Computed values

We ran r²SCAN+rVV10 on one Cl2 molecule in OSG (SiCOH) with one methyl group per three Si atoms (modeled as Si30C10O55H30) (at one cell's lowest site, centred 2.81 Å from the nearest atom of the undisturbed glass, closest contact Cl to H 2.78 Å) (remark: not checked against measurements; the glass is a bond-switching model) and found that its binding energy of the dissolved species in the host (free gas as zero, negative if bound) is -0.58 eV and its zero-point energy (ZPE) contribution to the energy of solution is 0.02 eV.
We ran PBEsol on r²SCAN geometries on an La atom inserted into amorphous SiO2 (charge +2, Fermi level at mid-gap, mean over cells' lowest sites) (remark: not checked against measurements; a learned potential made the glass; charge or spin leaves the guest in some cells) and found that its solution energy relative to bulk La is -0.28 eV and its formation energy with μ_La set to the energy of an isolated La atom is -5.02 eV.
When Sn incorporated on the Al sublattice in RuAl (space group Pm-3m) (rich limits set by the pure elements or spontaneous vacancies, ignoring other compounds) is calculated with optB86b-vdW on r²SCAN geometries (remark: not checked against measurements), the dissolution energy of Sn from bulk Sn (Ru-rich) is 0.02 eV and the dissolution energy of Sn from bulk Sn (Al-rich) is 1.27 eV.
We ran optB86b-vdW on r²SCAN geometries on Pt incorporated on the Ti sublattice in TiAl3 (space group I4/mmm) (rich limits set by the pure elements or spontaneous vacancies, ignoring other compounds) (remark: not checked against measurements) and found that its dissolution energy of Pt from bulk Pt (Ti-rich) is 0.15 eV and its dissolution energy of Pt from bulk Pt (Al-rich) is -1.46 eV.
When an Pt atom inserted into amorphous Ti42C17N41 (relaxed from the largest voids, mean over sites) is calculated with RPBE on r²SCAN geometries (remark: not checked against measurements; a learned potential made the glass; the glass settled further at some sites), the solution energy relative to bulk Pt is 0.63 eV.
When an extra Rh atom in amorphous TaB2 (relaxed from the largest voids, mean over sites) is calculated with PBEsol on r²SCAN geometries (remark: not checked against measurements; a learned potential made the glass), the solution energy relative to bulk Rh is -0.36 eV.
We ran optB86b-vdW on r²SCAN geometries on Cu in an interstitial position in ZrB2 (space group P6/mmm) (remark: not checked against measurements; may not be converged with the cell's size; it pushes an atom of B off its site) and found that its solution energy of Cu relative to bulk Cu is 6.60 eV.
When Pt in an interstitial position in NiSi (space group Pnma) is calculated with RPBE on r²SCAN geometries (remark: not checked against measurements; it pushes an atom of Ni off its site), the solution energy of Pt relative to bulk Pt is 0.38 eV.
We ran DD-PBE0 on r²SCAN geometries on an Ba atom inserted into amorphous InGaZnO4 (charge +2, Fermi level at mid-gap, mean over cells' lowest sites) (remark: not checked against measurements; a learned potential made the glass) and found that its formation energy with μ_Ba set to the energy of an isolated Ba atom is -7.66 eV.
When an Ru atom inserted into amorphous Nb2O5 (charge +2, Fermi level at mid-gap, mean over cells' lowest sites) is calculated with r2SCAN meta-GGA (remark: not checked against measurements; a learned potential made the glass; an electronic state is unsure; the glass settled further in some cells), the solution energy relative to bulk Ru is -0.11 eV and the formation energy with μ_Ru set to the energy of an isolated Ru atom is -6.38 eV.
We ran HSE06 on r²SCAN geometries on an Zn atom inserted into amorphous Ta2O5 (charge +2, Fermi level at mid-gap, mean over cells' lowest sites) (remark: not checked against measurements; a learned potential made the glass) and found that its formation energy with μ_Zn set to the energy of an isolated Zn atom is -3.33 eV.
When Mg on Sc's site in Al3Sc (space group Pm-3m) (rich limits set by the pure elements or spontaneous vacancies, ignoring other compounds) is calculated with RPBE on r²SCAN geometries (remark: not checked against measurements), the dissolution energy of Mg from bulk Mg (Al-rich) is 0.33 eV and the dissolution energy of Mg from bulk Mg (Sc-rich) is 2.08 eV.
We ran DD-PBE0 on r²SCAN geometries on a single Ga atom inserted into the a-Si:H network at 10 at.% H (charge +1, Fermi level at mid-gap, mean over cells' lowest sites) (remark: not checked against measurements; a learned potential made the glass) and found that its formation energy with μ_Ga set to the energy of an isolated Ga atom is -2.55 eV.
When one N2 molecule in glassy Al2O3 (at one cell's lowest site, centred 1.64 Å from the nearest atom of the undisturbed glass, closest contact N to Al 2.45 Å) is calculated with r²SCAN on r²SCAN+rVV10 geometries (remark: not checked against measurements; a learned potential made the glass; bonds of the glass change; for the intact gas, which may also react with the glass), the binding energy of the dissolved species in the host (free gas as zero, negative if bound) is 1.02 eV.
When Ta incorporated on the Al sublattice in CuAl2 (space group I4/mcm) (rich limits set by the pure elements or spontaneous vacancies, ignoring other compounds) is calculated with r2SCAN meta-GGA (remark: not checked against measurements), the dissolution energy of Ta from bulk Ta (Cu-rich) is 0.14 eV and the dissolution energy of Ta from bulk Ta (Al-rich) is 0.38 eV.
When an extra Sr atom in organosilicate glass (SiCOH) with two methyl groups to three Si (charge 0, mean over cells' lowest sites) is calculated with DD-PBE0 on r²SCAN geometries (remark: not checked against measurements; the glass is a bond-switching model), the formation energy with μ_Sr set to the energy of an isolated Sr atom is -1.26 eV.
We ran rev-vdW-DF2 on r²SCAN+rVV10 geometries on one Ar atom in Si42C10O64 model of amorphous silicon oxycarbide containing 9 at.% carbon and no hydrogen (at one cell's lowest site, centred 3.38 Å from the nearest atom of the undisturbed glass, closest contact Ar to O 3.39 Å) (remark: not checked against measurements; the glass is a bond-switching model) and found that its binding energy of the dissolved species in the host (free gas as zero, negative if bound) is -0.27 eV.
When one NH3 molecule in amorphous SiO2 of ordinary density, built by bond switching (at one cell's lowest site, centred 2.11 Å from the nearest atom of the undisturbed glass, closest contact N to Si 1.90 Å) is calculated with r²SCAN on r²SCAN+rVV10 geometries (remark: not checked against measurements; the glass is a bond-switching model), the binding energy of the dissolved species in the host (free gas as zero, negative if bound) is -0.70 eV.
When one CO molecule in BPSG (Si28B6P4O75 model, Si:B:P = 14:3:2) (at one cell's lowest site, centred 3.05 Å from the nearest atom of the undisturbed glass, closest contact C to B 2.91 Å) is calculated with rev-vdW-DF2 on r²SCAN+rVV10 geometries (remark: not checked against measurements; the glass is a bond-switching model), the binding energy of the dissolved species in the host (free gas as zero, negative if bound) is -0.25 eV.
We ran PBEsol on r²SCAN geometries on an W atom inserted into amorphous W39Si23N38 (relaxed from the largest voids, mean over sites) (remark: not checked against measurements; a learned potential made the glass; the glass settled further at some sites) and found that its solution energy relative to bulk W is 0.10 eV.
We ran rev-vdW-DF2 on r²SCAN+rVV10 geometries on one HF molecule in Si44N62H26 supercell representing amorphous SiN:H with 20 at% H (at one cell's lowest site, centred 2 Å from the nearest atom of the undisturbed glass, closest contact H to N 1.57 Å) (remark: not checked against measurements; the glass is a bond-switching model; for the intact gas, which may also react with the glass) and found that its binding energy of the dissolved species in the host (free gas as zero, negative if bound) is -0.52 eV.
When Cu on Mo's site in MoSi2 (space group I4/mmm) is calculated with RPBE on r²SCAN geometries (remark: not checked against measurements; may not be converged with the cell's size), the solution energy of Cu relative to bulk Cu and bulk Mo is 3.09 eV.
We ran r²SCAN on r²SCAN+rVV10 geometries on one Kr atom in porous organosilicate glass (SiCOH) with a CH3:Si ratio of 2:3 (Si27C18O45H54 model) (at one cell's lowest site, centred 2.85 Å from the nearest atom of the undisturbed glass, closest contact Kr to H 3.07 Å) (remark: not checked against measurements; the glass is a bond-switching model) and found that its binding energy of the dissolved species in the host (free gas as zero, negative if bound) is -0.07 eV.
We ran rev-vdW-DF2 on r²SCAN+rVV10 geometries on one HCl molecule in a-SiOCN containing 11 at.% H (Si40O40N18C10H14 cell) (at one cell's lowest site, centred 2.77 Å from the nearest atom of the undisturbed glass, closest contact H to O 1.99 Å) (remark: not checked against measurements; the glass is a bond-switching model; for the intact gas, which may also react with the glass) and found that its binding energy of the dissolved species in the host (free gas as zero, negative if bound) is -0.56 eV.